Computed values

| Crystal | System | Theory | Remark | Quadrupole coupling C_Q of ⁶⁷Zn [MHz] |
|---|---|---|---|---|
| low-density amorphous structure of InGaZnO<sub>4</sub> at 5.24 grams per cubic centimetre | Zn atom (bonded to 4 O; 3.31 Å from the defect) at interstitial H (charge -1; as H on metal; nearest metals Zn at 1.6 Å, Zn at 1.7 Å, Ga at 3.0 Å, In at 3.1 Å and Zn at 3.1 Å) | HSE06 on r²SCAN geometries | such values missed their lab check; a learned potential made the glass; usually not the lowest form at this charge; includes a lasting rearrangement of the glass | -12.3 |